DFT-PBEsol gives trigonal Co2Ga2LaZr [#164] a c33 of 148.6 GPa, a c44 of 49.05 GPa, a Poisson's ratio (Voigt–Reuss–Hill average) of 0.296, a polycrystalline P-wave velocity of 4.736 km/s, a shear sound speed (polycrystalline) of 2.551 km/s and a Debye temperature (elastic) of 323.1 K.
DFT-PBEsol gives tetragonal AlCuTe4Zn2 [#121] a c33 of 75.11 GPa, a c44 of 33.48 GPa, a Poisson's ratio (Voigt–Reuss–Hill average) of 0.299, a polycrystalline P-wave velocity of 3.961 km/s, a shear sound speed (polycrystalline) of 2.119 km/s and a Debye temperature (elastic) of 233.8 K.
DFT-HSE06 predicts that tetragonal CaGePtSi2 [#107] has a c33 of 180.7 GPa, a c44 of 51.03 GPa, a Poisson's ratio (Voigt–Reuss–Hill average) of 0.311, a polycrystalline P-wave velocity of 5.030 km/s, a shear sound speed (polycrystalline) of 2.636 km/s and a Debye temperature (elastic) of 333.2 K.
DFT-PBEsol predicts that tetragonal Ag3Cu3NbTa [#99] has a c33 of 187.4 GPa, a c44 of 90.36 GPa, a Poisson's ratio (Voigt–Reuss–Hill average) of 0.365, a polycrystalline P-wave velocity of 4.602 km/s, a shear sound speed (polycrystalline) of 2.123 km/s and a Debye temperature (elastic) of 289.7 K.